{"formula": "CaPd3Ga5", "sg": "Cmcm", "xc": "r2SCAN", "imaginary dielectric function ε2 (interband only) at 3 eV": 10, "imaginary dielectric function ε2 (interband only) at 5 eV": 6.1}
{"formula": "NaPbTi2O6", "sg": "C2/c", "xc": "r2SCAN", "imaginary dielectric function ε2 (interband only) at 0.5 eV": 1.8, "imaginary dielectric function ε2 (interband only) at 0.75 eV": 2.5, "imaginary dielectric function ε2 (interband only) at 1 eV": 0.03, "imaginary dielectric function ε2 (interband only) at 1.25 eV": 0.00, "imaginary dielectric function ε2 (interband only) at 1.5 eV": 0.00, "imaginary dielectric function ε2 (interband only) at 2 eV": 0.00}
{"formula": "Cs2AuZnO", "sg": "P2_1/m", "xc": "r2SCAN+rVV10", "imaginary dielectric function ε2 (interband only) at 0.5 eV": 0.29, "imaginary dielectric function ε2 (interband only) at 0.75 eV": 0.34, "imaginary dielectric function ε2 (interband only) at 1 eV": 0.34, "imaginary dielectric function ε2 (interband only) at 1.25 eV": 1.0, "imaginary dielectric function ε2 (interband only) at 1.5 eV": 1.4, "imaginary dielectric function ε2 (interband only) at 2 eV": 1.3}
{"formula": "TiCrGeC", "sg": "P-3m1", "xc": "r2SCAN", "imaginary dielectric function ε2 (interband only) at 0.5 eV": 62, "imaginary dielectric function ε2 (interband only) at 0.75 eV": 37, "imaginary dielectric function ε2 (interband only) at 1 eV": 31, "imaginary dielectric function ε2 (interband only) at 1.25 eV": 26, "imaginary dielectric function ε2 (interband only) at 1.5 eV": 23, "imaginary dielectric function ε2 (interband only) at 2 eV": 20}
{"formula": "Ca2IrZn7", "sg": "P-4m2", "xc": "r2SCAN", "imaginary dielectric function ε2 (interband only) at 3 eV": 7.0, "imaginary dielectric function ε2 (interband only) at 5 eV": 5.3}
{"formula": "RbHg2", "sg": "Imma", "xc": "r2SCAN", "imaginary dielectric function ε2 (interband only) at 0.5 eV": 20, "imaginary dielectric function ε2 (interband only) at 0.75 eV": 16, "imaginary dielectric function ε2 (interband only) at 1 eV": 11, "imaginary dielectric function ε2 (interband only) at 1.25 eV": 3.7, "imaginary dielectric function ε2 (interband only) at 1.5 eV": 2.5, "imaginary dielectric function ε2 (interband only) at 2 eV": 3.3}
{"formula": "Ba7Sb3O2", "sg": "I4/mmm", "xc": "r2SCAN+rVV10", "imaginary dielectric function ε2 (interband only) at 3 eV": 8.2, "imaginary dielectric function ε2 (interband only) at 5 eV": 5.7}
{"formula": "ScZr2Co2", "sg": "P4/mbm", "xc": "r2SCAN", "imaginary dielectric function ε2 (interband only) at 3 eV": 15, "imaginary dielectric function ε2 (interband only) at 5 eV": 8.9}
{"formula": "SrCa2B18", "sg": "P4/mmm", "xc": "r2SCAN", "imaginary dielectric function ε2 (interband only) at 0.5 eV": 0.00, "imaginary dielectric function ε2 (interband only) at 0.75 eV": 0.00, "imaginary dielectric function ε2 (interband only) at 1 eV": 0.01, "imaginary dielectric function ε2 (interband only) at 1.25 eV": 0.02, "imaginary dielectric function ε2 (interband only) at 1.5 eV": 0.03, "imaginary dielectric function ε2 (interband only) at 2 eV": 0.15}
{"formula": "Pt4GaBi5", "sg": "C2/m", "xc": "r2SCAN", "imaginary dielectric function ε2 (interband only) at 0.5 eV": 73, "imaginary dielectric function ε2 (interband only) at 0.75 eV": 54, "imaginary dielectric function ε2 (interband only) at 1 eV": 39, "imaginary dielectric function ε2 (interband only) at 1.25 eV": 31, "imaginary dielectric function ε2 (interband only) at 1.5 eV": 31, "imaginary dielectric function ε2 (interband only) at 2 eV": 22}
{"formula": "OsSe2", "sg": "Pa-3", "xc": "r2SCAN", "imaginary dielectric function ε2 (interband only) at 3 eV": 16, "imaginary dielectric function ε2 (interband only) at 5 eV": 14}
{"formula": "Ba2Pd3ZnGa4", "sg": "P-4m2", "xc": "r2SCAN", "imaginary dielectric function ε2 (interband only) at 3 eV": 6.1, "imaginary dielectric function ε2 (interband only) at 5 eV": 5.0}
{"formula": "La2CuAg3", "sg": "Fmmm", "xc": "r2SCAN", "imaginary dielectric function ε2 (interband only) at 0.5 eV": 45, "imaginary dielectric function ε2 (interband only) at 0.75 eV": 44, "imaginary dielectric function ε2 (interband only) at 1 eV": 52, "imaginary dielectric function ε2 (interband only) at 1.25 eV": 41, "imaginary dielectric function ε2 (interband only) at 1.5 eV": 16, "imaginary dielectric function ε2 (interband only) at 2 eV": 7.1}
{"formula": "ScHfRuIr", "sg": "F-43m", "xc": "r2SCAN", "imaginary dielectric function ε2 (interband only) at 3 eV": 11, "imaginary dielectric function ε2 (interband only) at 5 eV": 16}
{"formula": "Y2Bi", "sg": "P4/nmm", "xc": "r2SCAN+rVV10", "imaginary dielectric function ε2 (interband only) at 0.5 eV": 15, "imaginary dielectric function ε2 (interband only) at 0.75 eV": 21, "imaginary dielectric function ε2 (interband only) at 1 eV": 20, "imaginary dielectric function ε2 (interband only) at 1.25 eV": 17, "imaginary dielectric function ε2 (interband only) at 1.5 eV": 15, "imaginary dielectric function ε2 (interband only) at 2 eV": 10}
{"formula": "Sr2InGe2", "sg": "P4/mbm", "xc": "r2SCAN", "imaginary dielectric function ε2 (interband only) at 0.5 eV": 29, "imaginary dielectric function ε2 (interband only) at 0.75 eV": 34, "imaginary dielectric function ε2 (interband only) at 1 eV": 26, "imaginary dielectric function ε2 (interband only) at 1.25 eV": 22, "imaginary dielectric function ε2 (interband only) at 1.5 eV": 19, "imaginary dielectric function ε2 (interband only) at 2 eV": 19}